DFT results

* gaseous MoO(NH2), name: amidooxomolybdenum: ωB97M-V//ωB97X-D3(BJ) weight of Mo-centered 5s orbitals in the relaxed anion's excess-electron orbital 64 %, weight of Mo-centered 4d orbitals in the relaxed anion's excess-electron orbital 25 %, weight of O-centered 2p orbitals in the relaxed anion's excess-electron orbital 4 %, proportion of the added electron's orbital lying outside the occupied shells of the free atoms at the optimized anion geometry 6 %, √⟨r²⟩ of the excess-electron orbital at the anion's equilibrium structure 2.3 Å
* bixbyite yttrium oxide, Si–Al complex (Si_Y–Al_Y), charge -1, C1 symmetry, local vibrational mode: the highest of 5 found about its light atoms: DFT (r2SCAN) (remark: its lab check passed, but had no case like this; the structure may be metastable in r2SCAN) mode frequency (harmonic) 714 cm^-1, ω_harm (defect ²⁸Si → ³⁰Si) 711 cm^-1
* the reaction NO* → N* + O* on Ni(111): harmonic transition-state theory on optB88-vdW//rev-vdW-DF2 (remark: the same calculation in rev-vdW-DF2 missed its lab check on barriers) log10 of the forward rate constant in s⁻¹ at 200 °C -0.6, log10 of the forward rate constant in s⁻¹ at 300 °C 1.7, log10 of the forward rate constant in s⁻¹ at 400 °C 3.4, log10 of the reverse rate constant in s⁻¹ at 300 °C, per site at unit coverages -7.0
* dimerized Si₀.₅Ge₀.₅(100)-2×1 with one H adsorbed at each end of every dimer, reaction Si-H* + TiCl4 → Si-TiCl3* + HCl (ligand exchange on a hydrogen-ended surface), lateral cell area of 1.22 nm²: rev-vdW-DF2//r²SCAN+rVV10 (remark: not checked against measurements; one random arrangement of the alloy) adsorption energy before reaction (negative if bound) -0.34 eV, net reaction energy including product desorption, from separated reactants to separated products 1.03 eV, E(adsorbed products) − E(separated reactants), before desorption 0.88 eV, E_des (product) 0.15 eV
* Si(100)-(2×1), with one H on each dimer atom, butanal adsorbed, 1.18 nm² cell: transition-state theory on HSE06-D3(BJ)//r²SCAN+rVV10 (remark: not checked against measurements) log10 of the rate coefficient for molecular desorption in s⁻¹ at 150 °C 12.8
* Si₂₂C₂₂O₃₃H₆₆ model of organosilicate glass (SiCOH) with a methyl-to-silicon ratio of 1, reaction Si-O + HCl → Si-Cl + H-O of one molecule with one Si-O bond, for the bond with the lowest-lying transition state identified: r²SCAN on r²SCAN+rVV10 geometries (remark: barely checked against measurements; the glass is a bond-switching model; probably about 0.2 eV too low, to judge by coupled cluster on molecules) activation energy relative to the molecule's lowest-energy state next to the bond 1.32 eV
* single Al atom on suspended pristine single-layer h-BN, 4% biaxial tension applied: HSE06+rVV10 on r²SCAN+rVV10 geometries (remark: not checked against measurements) through-sheet diffusion barrier from where the atom lands 4.84 eV
* bare Ru(0001), reaction [C2H3O2]* + HfCl4 → Cl* + [C2H3O2]HfCl3* at a full inhibitor layer of acetic acid (bound by AcOH → C2H3O2* + ½ H2; 7.6 per nm²), 1.57 nm² cell, gas at 10 Pa: transition-state theory on optB88-vdW//r²SCAN+rVV10 (remark: not checked against measurements; a chelated product may be lower; a product has no bond to the surface, and might desorb; with estimated vibrations) base-10 logarithm of the reverse rate coefficient in s⁻¹ at 250 °C -5.9
* elementary step TiI₃* → TiI₂* + I* on the Si-terminated (210) surface of TiSi (cell with b < c < a): harmonic transition-state theory on r²SCAN+rVV10//rev-vdW-DF2 (remark: the same calculation in rev-vdW-DF2 missed its lab check on barriers) log10 of the forward rate constant in s⁻¹ at 200 °C 6.4, log10 of the forward rate constant in s⁻¹ at 300 °C 7.4, log10 of the forward rate constant in s⁻¹ at 400 °C 8.2, log10 of the reverse rate constant in s⁻¹ at 300 °C, per site at unit coverages 12.8
* 4H-SiC (P63mc), Ba on C's site, on the 2b site with 4 Si neighbours at a mean 1.88 Å: DD-RSH-CAM nearest-neighbor Ba-Si distance (charge state -1) 2.76 Å, magnitude of the Ba displacement from its lattice site for defect charge -1 0.07 Å, nearest-neighbor Ba-Si distance (charge state -2) 2.78 Å, magnitude of the Ba displacement from its lattice site for defect charge -2 0.04 Å
* gas-phase dissociative ionization e⁻ + WO2(OEt)2 → WO2(OEt) + OEt⁺ (rearranged) + 2 e⁻: PBE0-D3(BJ)//ωB97X-D3(BJ) (remark: not checked against measurements) 0 K thermochemical limit for the reaction 10.88 eV
* Si₄₆N₃₂C₂₆H₂₈ model of a-SiCN:H at 21 at% H, one CO molecule: rev-vdW-DF2 on r²SCAN+rVV10 geometries (remark: not checked against measurements; the glass is a bond-switching model; for the intact gas, which may also react with the glass; may be too low, as a cell with no path isn't counted; in some cells the gas reacts beyond the saddle, or counted from a lower form of the glass) 3-cell median of the bottleneck energy on the easiest diffusion path through the glass, relative to the most stable site 1.82 eV
* clean AlN(10-10), band of the Al-N stretch of NH bonded to Al and N (mixed with the skeletal bend at NH2 bonded to Al and N; one mode per cell) at the reacting site after the step N2H4(g) → N2H3* + H* (at two bonded surface atoms (bare Al and bare N)), A_cell = 1.2 nm²: r²SCAN+rVV10 (remark: not checked against measurements; the product may have lower forms) IR band intensity per simulation cell (electric field along the surface normal) 5.8 km/mol
* the reaction CH3CH2OH* + Cl* → CH3CH2O* + HCl* on W(110): r²SCAN+rVV10//rev-vdW-DF2 (remark: not checked against measurements) surface reaction energy ΔE, each adsorbate in its own cell 0.92 eV
* one Ne atom on free-standing monolayer 1T-HfS2 with one S vacancy in the upper face, in its physisorption well on the upper side: HSE06-D3(BJ) on r²SCAN+rVV10 geometries calculated Γ-point energy gap Eg in a supercell with 47 sheet atoms 0.36 eV
* amorphous In-Zn oxide (In:Zn = 2:1), O atom (bonded to 3 In at 2.07 to 2.11 Å), defect-free, quenched sample 2: r²SCAN with semicore states (remark: such values missed their lab check; a learned potential made the glass) ¹⁷O quadrupolar coupling constant C_Q 2.66 MHz